compound & space group & case & functional & result \\
\hline
YMoSe3 & P3m1 & -1.5% uniaxial strain along [11-20] & DFT-LDA & density of states within about 0.2 eV of the Fermi level 0.866 states/eV per atom; largest spin moment on one atom 0.000 μB \\
CoNi$_{2}$Cu$_{2}$ & R3m & ε$_{biax}$ = -1.5% in the (0001) plane & DFT (PBEsol) & net moment 0.43 μB/atom \\